Q: What does r2SCAN give for an O vacancy near the interface of SiO2 on Si0.75Ge0.25(110) strained to Si (5.5 Å into the amorphous SiO2 from interface 2, at a site bonded to 2 Si) (remark: one site in one model; one charge is only metastable; not converged with the cell's size; the same calculation in HSE06 missed its lab check)?
A: The transition level above valence band of Si0.75Ge0.25 (+2/+1) is -0.87 eV and the transition level above valence band of Si0.75Ge0.25 (+2/0) is -1.43 eV.

Q: What does TASK give for a Si vacancy near the interface of pseudomorphic Si0.75Ge0.25 on Si(001) (d = 0.7 Å into Si from interface 1, 4 bonded Si neighbours) (remark: one site in one model; one charge is only metastable; a nearby site is lower; a lower state of another sort isn't counted; the same calculation in HSE06 missed its lab check)?
A: The transition level above valence band of Si0.75Ge0.25 (+2/+1) is -0.33 eV and the transition level above valence band of Si0.75Ge0.25 (+1/0) is -0.26 eV.